Calculated properties

## Mn2AlCr3Se8 (space group R-3m)
DFT-r2SCAN results
m$_e$*: 0.56 m_0

## Mn$_5$OF$_{11}$ (space group P1)
r2SCAN+U results
m$_e$*: 3.50 m_0

## C8H19NO8 (space group P-1)
r2SCAN+rVV10 results
m$_e$*: 15.00 m_0

## TlPbInBr$_6$ (space group P$\bar{3}$1c)
r2SCAN+rVV10 results
m$_e$*: 1.60 m_0

## AcMnO$_4$ (space group I4$_1$/amd)
r2SCAN+U results
m$_e$*: 4.60 m_0

## BaB2Te2S6 (space group P-1)
r2SCAN+rVV10 results
m$_e$*: 1.60 m_0

## Na$_2$CaMnF$_6$ (space group R3)
r2SCAN+U results
m$_e$*: 0.58 m_0

## rubidium auride (space group Pm$\bar{3}$m)
DFT-r2SCAN results
m$_e$*: 0.27 m_0

## RaNi$_2$F$_6$ (space group P$\bar{3}$1m)
r2SCAN+U results
m$_e$*: 24.00 m_0

## C$_{22}$H$_{18}$O$_6$ (space group C2)
r2SCAN+rVV10 results
m$_e$*: 16.00 m_0

## GaPSeS$_3$ (space group P1)
DFT-r2SCAN results
m$_e$*: 0.97 m_0

## Sr$_4$AsSe$_2$I (space group P2/m)
r2SCAN+rVV10 results
m$_e$*: 0.40 m_0